## Cu2HgSnTe4 (space group Pnma)
r2SCAN+rVV10 results
volume: 29.8 Å³ per atom

## Sr16Ca8NiTi23O72 (space group P4/mmm)
r2SCAN results
formation energy: -3.38 eV per atom

## Bi6O8S (space group R-3)
r2SCAN results
shear modulus: 22 GPa
Young's modulus: 47 GPa

## Fe5Al8 (space group R-3m)
r2SCAN results
bulk modulus: 130 GPa

## Ca2Y2HfSi3O13 (space group P21/m)
r2SCAN results
volume: 11.9 Å³ per atom

## Ru4SnGe2Si (space group P1)
HSE06 results
calculated band gap: 0.48 eV

## La3GeN (space group Pm-3m), (221) surface
r2SCAN results
surface energy: 0.85 J/m²

## In2SeS2 (space group R-3m)
r2SCAN results
bulk modulus: 28 GPa

## Be3Ge2SiAs6 (space group Pna21)
r2SCAN+rVV10 results
bulk modulus: 81 GPa

## Li2Ta5Ru3Ir3Al2Sn3 (space group C2), (31-2) surface
r2SCAN results
remark: may be polar
surface energy: 2.15 J/m²

## Ta2CS (space group P3m1), (0001) surface
r2SCAN results
surface energy: 0.06 J/m²

## GaTe (space group P-3m1)
r2SCAN results
magnetic moment: 0.00 μB per atom

## Cu12Hg5CdIn11BS30 (space group P1)
r2SCANh results
density: 5.30 g/cm³

## NaZr8TaC8Bi2 (space group R-3m)
r2SCAN results
volume: 15.2 Å³ per atom

## Sc15VRu8Pt8 (space group F-43m), ISPIN = 1
r2SCAN results
volume: 16.6 Å³ per atom

## Ba2Zr6N9 (space group P-1), (100) slab
r2SCAN results
work function: 2.56 eV